wurtzite AlN with Ca on 16.7% of the cation sites and Zr on 16.7% of the cation sites, (0001) film at +2% biaxial strain, one quasi-random Al32Ca8Zr8N48 cell, uniform polarization reversal through the layered hexagonal structure / HSE06 on r²SCAN+rVV10 geometries (remark: not checked against measurements) / energy barrier to polarisation reversal, ΔEb: 198.0 meV per formula unit
polar orthorhombic (Pca21) Hf0.5Zr0.5O2 with La on 6.25% of the cation sites and Ta on 6.25% of the cation sites, (001) film at 0% biaxial strain, one quasi-random Hf14Zr14La2Ta2O64 cell, lowest unconstrained path found for polarization reversal in 32 formula units / r²SCAN+rVV10 (remark: not checked against measurements; its saddle is one of uniform reversal) / energy barrier to polarisation reversal, ΔEb: 31.4 meV per formula unit
ZnO (wurtzite), Li content 25% and Ga content 25% of cation sites, cell relaxed to zero stress, single Zn24Li12Ga12O48 SQS, lowest-energy polarization inversion path found with no imposed uniformity, 48 f.u. / r²SCAN (remark: not checked against measurements) / energy barrier to polarisation reversal, ΔEb: 42.7 meV per formula unit
polar Pca2₁ Hf0.5Zr0.5O2 containing Sr on 3.12% of cation sites together with compensating O-site vacancies on 1.56% of O sites, (111) film, -1% biaxial strain, Zr16Hf15SrO63 SQS cell, homogeneous polarization switching with polar and spacer layers interchanged / PBEsol (remark: not checked against measurements) / energy barrier to polarisation reversal, ΔEb: 53.4 meV per formula unit / energy offset of the reversed-polarization state from the starting state, without dopant migration: 25.0 meV per formula unit / spontaneous polarization Ps (half the switched charge along c): 51.0 μC/cm2
AlN (wurtzite), Sr content 8.33% and Ti content 8.33% of cation sites, cell relaxed to zero stress, single Al40Sr4Ti4N48 SQS, lowest-energy polarization inversion path found with no imposed uniformity, 48 f.u. / r²SCAN+rVV10 (remark: not checked against measurements) / energy barrier to polarisation reversal, ΔEb: 74.5 meV per formula unit
Hf0.5Zr0.5O2 (polar orthorhombic, No. 29) doped with La and P on 3.12% and 3.12% of the cation sites respectively, zero stress, one Hf15Zr15LaPO64 SQS supercell, coherent switching path through the t-phase / r²SCAN (remark: not checked against measurements) / energy barrier to polarisation reversal, ΔEb: 32.8 meV per formula unit / energy offset of the reversed-polarization state from the starting state, without dopant migration: -8.8 meV per formula unit / spontaneous polarization Ps (half the switched charge along c): 39.6 μC/cm2
wurtzite Al0.67Sc0.33N co-doped with Ti on 8.33% of cation sites and C on 8.33% of anion sites, stress-free, single Al28Sc16Ti4C4N44 special quasirandom structure, collective polarization reversal through the hexagonal-BN-like intermediate / r²SCAN (remark: not checked against measurements) / energy barrier to polarisation reversal, ΔEb: 73.1 meV per formula unit / energy offset of the reversed-polarization state from the starting state, without dopant migration: 25.2 meV per formula unit / spontaneous polarization Ps (half the switched charge along c): 102.5 μC/cm2
polar orthorhombic (Pca21) Hf0.5Zr0.5O2 with Mg on 3.12% of the cation sites and W on 3.12% of the cation sites, stress-free, one quasi-random Hf15Zr15MgWO64 cell, lowest unconstrained path found for polarization reversal in 32 formula units / HSE06 on r²SCAN+rVV10 geometries (remark: not checked against measurements) / energy barrier to polarisation reversal, ΔEb: 38.5 meV per formula unit
Lu-substituted wurtzite GaN (33.3% cation-site substitution), (0001) film, in-plane biaxial strain +2%, a single quasi-random Ga32Lu16N48 configuration, best (lowest) unconstrained path found for reversing P in 48 f.u. / r²SCAN (remark: not checked against measurements) / energy barrier to polarisation reversal, ΔEb: 63.0 meV per formula unit
ZrO2 (polar orthorhombic, No. 29) doped with Si and Sn on 3.12% and 3.12% of the cation sites respectively, zero stress, single Zr30SiSnO64 SQS cell, homogeneous polarization switching with polar and spacer layers interchanged / r²SCAN+rVV10 (remark: not checked against measurements) / energy barrier to polarisation reversal, ΔEb: 10.6 meV per formula unit / energy offset of the reversed-polarization state from the starting state, without dopant migration: -3.2 meV per formula unit / spontaneous polarization Ps (half the switched charge along c): 39.6 μC/cm2
polar orthorhombic (Pca21) HfO2 with Y on 6.25% of the cation sites and Mo on 3.12% of the cation sites, stress-free, one quasi-random Hf29Y2MoO64 cell, uniform polarization reversal with the polar and spacer layers swapping roles / r²SCAN (remark: not checked against measurements; another path to the same state is lower) / energy barrier to polarisation reversal, ΔEb: 55.6 meV per formula unit
GaN (wurtzite), Ca content 8.33% and Hf content 8.33% of cation sites, (0001) film with εxx = εyy = -2% in the film plane, one Ga40Ca4Hf4N48 SQS supercell, all dipoles reversed together via the layered hexagonal structure / LDA (remark: not checked against measurements) / energy barrier to polarisation reversal, ΔEb: 540.5 meV per formula unit / energy offset of the reversed-polarization state from the starting state, without dopant migration: 13.6 meV per formula unit / spontaneous polarization Ps (half the switched charge along c): 135.0 μC/cm2
ZrO2 (polar orthorhombic, No. 29) doped with Zn and Mo on 6.25% and 6.25% of the cation sites respectively, zero stress, one Zr28Zn2Mo2O64 SQS supercell, coherent switching path through the t-phase / PBEsol (remark: not checked against measurements; probably an upper bound; the tetragonal structure is distorted) / energy barrier to polarisation reversal, ΔEb: 19.1 meV per formula unit
ZrO2 (polar orthorhombic, No. 29) doped with Sc and W on 6.25% and 3.12% of the cation sites respectively, zero stress, single Zr29Sc2WO64 SQS cell, homogeneous polarization switching with polar and spacer layers interchanged / HSE06 on r²SCAN+rVV10 geometries (remark: not checked against measurements; the band's highest image may be no saddle; may be too low, as this method's own top may lie elsewhere; another path to the same state is lower) / energy barrier to polarisation reversal, ΔEb: 25.1 meV per formula unit
oxygen-deficient ferroelectric o-phase Hf0.5Zr0.5O2 (Pca2_1), uncompensated, O-site vacancy fraction 3.12%, (001) epitaxial film, biaxial strain of -2%, alloy modelled by one Hf16Zr16O62 SQS, spatially uniform switching via a tetragonal structure / r²SCAN+rVV10 (remark: not checked against measurements) / energy barrier to polarisation reversal, ΔEb: 65.1 meV per formula unit / energy offset of the reversed-polarization state from the starting state, without dopant migration: 0.7 meV per formula unit / spontaneous polarization Ps (half the switched charge along c): 61.6 μC/cm2
AlN (wurtzite), Ca content 8.33% and Zr content 8.33% of cation sites, (0001) film, in-plane biaxial strain +2%, a single quasi-random Al40Ca4Zr4N48 configuration, best (lowest) unconstrained path found for reversing P in 48 f.u. / PBEsol (remark: not checked against measurements) / energy barrier to polarisation reversal, ΔEb: 58.8 meV per formula unit
Pca21-phase Hf0.5Zr0.5O2 doped with 3.12% Al and 3.12% Gd (cation-site basis) and containing 1.56% compensating O vacancies (O-site basis), zero stress, one Hf15Zr15AlGdO63 SQS supercell, coherent switching path through the t-phase / PBEsol (remark: not checked against measurements) / energy barrier to polarisation reversal, ΔEb: 39.0 meV per formula unit / energy offset of the reversed-polarization state from the starting state, without dopant migration: 9.0 meV per formula unit / spontaneous polarization Ps (half the switched charge along c): 48.0 μC/cm2
Al-doped ferroelectric ZrO2 (Pca21, 6.25% cation substitution, 1.56% of O sites vacant for charge compensation) with dopants filling adjacent (001) cation planes one after another, Zr30Al2O63 cell at zero stress, most favorable ferroelectric switching path found without constraints in 32 formula units / r²SCAN+rVV10 (remark: not checked against measurements) / energy barrier to polarisation reversal, ΔEb: 28.1 meV per formula unit
wurtzite AlN with Mg on 16.7% of the cation sites and Si on 16.7% of the cation sites, (0001) film at -1% biaxial strain, one quasi-random Al32Mg8Si8N48 cell, lowest unconstrained path found for polarization reversal in 48 formula units / PBEsol (remark: not checked against measurements) / energy barrier to polarisation reversal, ΔEb: 86.7 meV per formula unit
polar orthorhombic (Pca21) HfO2 with Y on 12.5% of the cation sites and compensating vacancies on 3.12% of the O sites, with the dopants filling adjacent cation planes in turn, normal to the polar phase's b axis, polar–spacer layer exchange pathway, uniform ferroelectric switching in a Hf28Y4O62 supercell at zero stress / r²SCAN+rVV10 (remark: not checked against measurements) / energy barrier to polarisation reversal, ΔEb: 60.7 meV per formula unit / energy offset of the reversed-polarization state from the starting state, without dopant migration: 35.8 meV per formula unit / spontaneous polarization Ps (half the switched charge along c): 43.0 μC/cm2
wurtzite AlN with Mg and Zr substituting for 12.5% and 12.5% of all cations, respectively, and confined to every second (0001) plane, no applied stress, Al36Mg6Zr6N48 supercell, polarization reversed uniformly by way of the layered hexagonal phase / r²SCAN (remark: not checked against measurements) / energy barrier to polarisation reversal, ΔEb: 162.8 meV per formula unit / energy offset of the reversed-polarization state from the starting state, without dopant migration: 0.0 meV per formula unit / spontaneous polarization Ps (half the switched charge along c): 122.7 μC/cm2
polar Pca2₁ Hf0.5Zr0.5O2 containing Er on 6.25% of cation sites together with compensating O-site vacancies on 1.56% of O sites, ε = -2% (biaxial), (111) film, Hf15Zr15Er2O63 SQS supercell, uniform P reversal, oxygen moving across the cation planes via a Pbcm structure / r²SCAN+rVV10 (remark: not checked against measurements) / energy barrier to polarisation reversal, ΔEb: 133.9 meV per formula unit / energy offset of the reversed-polarization state from the starting state, without dopant migration: 9.1 meV per formula unit / spontaneous polarization Ps (half the switched charge along c): 65.4 μC/cm2 / Ps along the film normal: 39.0 μC/cm2
AlN (wurtzite), Be content 8.33% and Sn content 8.33% of cation sites, cell relaxed to zero stress, single Al40Be4Sn4N48 SQS, lowest-energy polarization inversion path found with no imposed uniformity, 48 f.u. / r²SCAN (remark: not checked against measurements) / energy barrier to polarisation reversal, ΔEb: 81.5 meV per formula unit
Hf0.5Zr0.5O2 in space group Pca2₁ (No. 29), (011) film, in-plane biaxial strain +1%, a single quasi-random Hf16Zr16O64 configuration, best (lowest) unconstrained path found for reversing P in 32 f.u. / r²SCAN+rVV10 (remark: not checked against measurements; the saddle is unconfirmed) / energy barrier to polarisation reversal, ΔEb: 22.7 meV per formula unit